DFT results

At the HSE06@PBE level, a two-dimensional structure of BiCl₄O₄Y₃ shows a calculated band gap of 4.9 eV.
According to r²SCAN+D3(BJ), a sheet of gamma-GaSe in R3m (2 layers) has a mean electron mass of 0.15 electron masses.
At the HSE06@PBE level, the (001) surface of KI in Fm-3m (17.5 Å film) shows an electron affinity of 1.4 eV. In the lab, KI (Fm-3m) shows an electron affinity of 1.2 eV.
At the PBE0@PBE level, Zn6Te2S3Se in Pmm2 shows a calculated band gap of 2.8 eV.
At the PBE level, a silicon atom occupying an aluminum lattice site in AlGaIn₂O₆ in R3, no. 146 (1-in-4 replacement) shows a substitution energy of 2.1 eV.
According to PBE, MgO₆Ti₂Zn in R3, no. 146 has an energy of formation of -2.7 eV per atom.
At the HSE06 level, the (001) facet of galena (PbS) (8.8-Å-thick slab) shows an electron affinity of 3.2 eV. In the lab, PbS (Fm-3m) shows an electron affinity of 4.6 eV (300 K).
According to PBEsol, Bi substituting for Te in PbSnSeTe in R3m (1 in 7) has a lattice constant a of 4.377 Å, a lattice constant c of 21.52 Å, a mean distance from the doped site to its 6 nearest neighbours of 3.124 Å and a change in volume per atom of -0.666 %.
According to PBE, the neutral aluminum vacancy in ordered Al₀.₇₅In₀.₂₅ in R3̄m, no. 166 (biaxial ε∥ = -1.5% on (111), 36 atoms/cell) has a density of states within about 0.4 eV of the Fermi level of 0.438 states/eV per atom.
According to LDA, Al₃As₂InSb₂ in Pm, no. 6 has a hole mass (harmonic mean over directions) of 0.179 m_e.
According to SevenNet-0 (machine-learned potential), the (100) facet of Ge₂PdRu in P2₁, no. 4 (4.8-Å-thick slab) has a surface energy of 0.7 J/m².
According to HSEsol, a two-dimensional structure of AsClTi in P3m1, no. 156 (number of layers: 2) (remark: doubtful) has an ionization potential of 5.0 eV.